First-principles data

With RPBE on rescaled rev-vdW-DF2 geometries, we obtain for Ir-doped Ru(10-11) (one substitutional dopant, site 4.4 Å below the surface) (remark: the same calculation in rev-vdW-DF2 missed its lab check on pure metals) a substitution energy (Ir taken from solid Ir, Ru returned to solid Ru) of -0.23 eV.
With r2SCAN+rVV10 on rescaled rev-vdW-DF2 geometries, we obtain for Rh in place of one Ta atom 0.6 Å below the N-terminated ε-TaN(10-11) surface (remark: the same calculation in rev-vdW-DF2 missed its lab check on pure metals) a substitution energy (Rh taken from solid Rh, Ta returned to solid Ta) of 1.71 eV.
With r2SCAN+rVV10 on rescaled rev-vdW-DF2 geometries, we obtain for Hf in place of one Mo atom 3.0 Å below the Mo(100) surface (remark: the same calculation in rev-vdW-DF2 missed its lab check on pure metals) a substitution energy (Hf taken from solid Hf, Mo returned to solid Mo) of -0.48 eV and a segregation energy (from the like site 4.6 Å deep, negative if this site is favored) of -0.43 eV.
Calculations on Ga in place of one Ti atom 5.1 Å below the Si/Ti-terminated Ti5Si3(0001) surface with RPBE on rescaled rev-vdW-DF2 geometries (remark: the same calculation in rev-vdW-DF2 missed its lab check on pure metals) yield a substitution energy (Ga taken from gaseous GaH3 minus 3/2 H2, Ti returned to solid Ti) of 0.59 eV.